With vdW-DF3-opt2, we obtain for SnNaN (P6_3mc, hexagonal) a density of 4.93 g/cm³ and an energy above competing phases of 0 meV/atom.
With rev-vdW-DF2, we obtain for BaNaCsO2 (P-3m1, trigonal) a density of 4.85 g/cm³ and an energy above competing phases of 7 meV/atom.
With r²SCAN, we obtain for Ag2LaCa (Fm-3m, cubic) a density of 6.22 g/cm³, a cohesive energy of 3.24 eV/atom and a states at Fermi level of 0.787 per eV per atom.
With PBE, we obtain for Ti2MgH6 (P-3m1, trigonal) a density of 3.08 g/cm³, an energy above competing phases of 15 meV/atom, a cohesive energy of 3.23 eV/atom and a states at Fermi level of 0.25 per eV per atom.
Calculations on CuK2P (Cmcm, orthorhombic) with PBE yield a density of 2.67 g/cm³, an energy above competing phases of -24 meV/atom and a cohesive energy of 2.53 eV/atom.
With r²SCAN+rVV10, we obtain for KAgO2 (P21/c) a density of 5.01 g/cm³, an energy above competing phases of 82 meV/atom and a cohesive energy of 3.19 eV/atom.
Calculations on AlRhTh (Pnma, orthorhombic) with r²SCAN yield a density of 9.74 g/cm³, a cohesive energy of 5.91 eV/atom and a states at Fermi level of 0.598 per eV per atom.
Calculations on HfCuRbS3 (Cmcm, orthorhombic) with PBE yield a density of 5.11 g/cm³ and a cohesive energy of 4.59 eV/atom.
With r²SCAN, we obtain for IrRhEu (Imma, orthorhombic) a density of 13.52 g/cm³, an energy above competing phases of -3 meV/atom, a cohesive energy of 5.47 eV/atom and a states at Fermi level of 1.57 per eV per atom.
Calculations on NbRhCa2O6 (P2_1/c, monoclinic) with r²SCAN yield a density of 5.28 g/cm³, an energy above competing phases of -1 meV/atom and a cohesive energy of 5.99 eV/atom.
With PBE, we obtain for ZrBr2 (P-3m1) a density of 4.84 g/cm³, an energy above competing phases of 106 meV/atom, a cohesive energy of 4.20 eV/atom and a states at Fermi level of 0.43 per eV per atom. As measured, ZrBr2 (phase not stated) has a density of 5 g/cm³.
Calculations on AuSr4N2Cl (P2/m, monoclinic) with r²SCAN yield a density of 5.34 g/cm³, an energy above competing phases of 19 meV/atom and a cohesive energy of 3.88 eV/atom.
With r²SCAN, we obtain for elpasolite Rb2NaYF6 (Fm-3m) a density of 3.83 g/cm³, an energy above competing phases of 3 meV/atom and a cohesive energy of 4.78 eV/atom.
With r²SCAN+U, we obtain for MnNi2TeO6 (R3, rhombohedral) a density of 6.06 g/cm³ and an energy above competing phases of 17 meV/atom.
Calculations on TiRh3Te6 (P-31c, trigonal) with r²SCAN yield a density of 7.78 g/cm³, an energy above competing phases of 14 meV/atom, a cohesive energy of 4.02 eV/atom and a states at Fermi level of 0.44 per eV per atom.
With PBE, we obtain for BaPtS (Pnma) a density of 7.16 g/cm³, an energy above competing phases of 178 meV/atom and a cohesive energy of 4.74 eV/atom.